Computed values

Crystal  Space group  System  Method  Remark  Result
CH<sub>2</sub>NH adsorbed on TiN(100) exposing both N and Ti atoms  -  -  optB88-vdW//rev-vdW-DF2  the same calculation in rev-vdW-DF2 missed its lab check on binding energies  harmonic Gibbs free energy of adsorption at 10 Pa and 200 °C 0.12 eV; harmonic Gibbs free energy of adsorption at 10 Pa and 300 °C 0.36 eV; harmonic Gibbs free energy of adsorption at 10 Pa and 400 °C 0.59 eV
Σ41 (338)[1-10] symmetric tilt grain boundary in bcc Ta  -  -  PBEsol with spin–orbit coupling + Landauer transport  the same calculation in r2SCAN missed its lab check; may depend on the cell's size  resistance–area product (RA) 0.713 fΩ m²; average electron reflection coefficient 55.9 %; area-normalised Landauer conductance, G/A 0.7842 ×10¹⁵ S/m²
Ru  P6<sub>3</sub>/mmc  freestanding 1.17 nm (10-10) film, 10-layer slab, Ru-terminated on both sides with an as-cut outer interlayer spacing of 0.78 Å, ordered O adlayer on the top surface at 8.7 atoms/nm²  DFT (r2SCAN)  magnetic here, unlike the bulk, perhaps spuriously; functionals differ widely on its moments  largest atomic moment, m<sub>max</sub> 0.42 Bohr magnetons; lowest site magnetic moment (largest moment taken as positive) -0.02 Bohr magnetons; sum of local magnetic moments per 11-atom cell 0.45 Bohr magnetons
InGaZnO<sub>4</sub> quenched into the amorphous state at 270 K ps⁻¹  -  Zn atom (bonded to 4 O; 3.19 Å from the defect) (the higher in shift of 2 such) at an O vacancy holding two H (charge +2; as one H on metal and a hydroxyl; the missing O was bonded to 3 Zn; nearest metals Zn at 1.8 Å, Zn at 2.2 Å, Zn at 2.5 Å, Zn at 3.2 Å and In at 3.7 Å)  DFT (r2SCAN)  not checked against measurements; a learned potential made the glass; without the cell's charged background, about 0.2 eV higher per unit of positive charge; with the core hole its sign may differ  initial-state contribution to the Zn 1s binding energy shift from the average over Zn atoms in the defect-free film 0.07 eV; Zn 1s binding energy shift in the initial-state approximation, relative to the same atom without the defect 0.29 eV
gaseous InMe(CH2Ph)  -  name: (benzyl)(methyl)indium  ωB97M-V//ωB97X-D3(BJ)  not checked against measurements  adiabatic ionization potential 5.77 eV
ferroelectric LiTaO<sub>3</sub>  R3c  Mg at the Li position (MgLi), using elemental reference phases for the atomic chemical potentials  rev-vdW-DF2 with HSE06 band edges  not checked against measurements  formation energy for E<sub>F</sub> in the middle of the band gap -1.64 eV; equilibrium charge state for a mid-gap Fermi level 1 e
LaNi2Sn2  P4/nmm  r2SCAN structure  PBEsol + Boltzmann transport with a constant mean free path  the same calculation in r2SCAN missed its lab check  apparent carrier conc. n<sub>Hall</sub> at 295 K (from magnitude of avg. R<sub>H</sub>) 13.6 ×10²² cm⁻³; Hall mobility per nanometre of carrier mean free path (T = 295 K) 0.362 cm²/Vs
amorphous HfO2 on amorphous In3GaZn2O8  -  In atom (bonded to 5 O at 2.06 to 2.20 Å; 2.6 Å from the defect's centre; 3.2 Å into the amorphous In3GaZn2O8 from the interface) at N on O's site with added H (charge +3; spin moment 1 μB; 1.8 Å into the amorphous In3GaZn2O8 from the interface) in a stack  r2SCAN ΔSCF on HSE06 geometries  atoms' shifts narrowly missed their lab check; one small model of the interface; the mean of any spin-split line; includes a wider rearrangement of the stack; atoms move off their sites; a lower structure may be missing  In 3d chemical shift relative to the same atom in the absence of the defect 0.73 eV
W (110), bare  -  tetrakis(dimethylamido)hafnium adsorbed on a full inhibitor layer of (diethylamino)trimethylsilane (bound by SiMe3(NEt2) → SiC7H18N* + ½ H2; 2.0 per nm²), lateral cell area 1.48 nm², under 10 Pa of gas  transition-state theory on optB88-vdW//r2SCAN+rVV10  not checked against measurements; its electronic state is in doubt; with estimated vibrations  common logarithm of the fraction of sites occupied by the intact molecule at equilibrium at 250 °C, disregarding reactions -6.2
Ru at the Rh(111)/β-Si<sub>3</sub>N<sub>4</sub>(0001) coincidence interface  -  A = 1.56 nm² per solute, coincidence lattice of 25:3 surface meshes, azimuthal rotation 30°, Si<sub>3</sub>N<sub>4</sub> strained by 2% and 2%  RPBE  not checked against measurements; an idealized interface, with no sites tried inside the Si3N4  segregation energy at the preferred site with respect to the substitutional position in bulk Rh (negative = exothermic) -0.06 eV
amorphous Si3N4 with 4.3 NH2 and 4.3 NH per nm², carrying the product of Ru(tmm)(CO)3 → Ru(tmm)(CO)2* + CO  -  reaction Ru(tmm)(CO)2* + H2 → Ru(tmm)(CO)2(H2) (which leaves the surface), 1.16 nm² cell, gas at 10 Pa  transition-state theory on r2SCAN+rVV10  not checked against measurements; its edge-sharing tetrahedra may be unusually reactive; one patch of a glass that a learned potential made; the slab has a lower form  Arrhenius activation energy of the gaseous product's desorption step, 250 °C 0.59 eV; log10 of the pre-exponential of the product desorption step in s⁻¹ at 250 °C 17.8; lg(k<sub>des</sub>/s⁻¹) for gaseous product desorption, T = 250 °C 12.2
CH<sub>3</sub>CH(CH<sub>3</sub>)NC(CH<sub>3</sub>)(O)NCH(CH<sub>3</sub>)CH<sub>3</sub>/Cu(111) adsorption system  -  -  rev-vdW-DF2  -  net adsorbate charge (Bader partitioning of the electron density) -1.10 e; ΔΦ (after minus before adsorption) at one adsorbate per 1.41 nm² -0.74 eV; harmonic ν<sub>max</sub> of the adsorbate 3051 cm^-1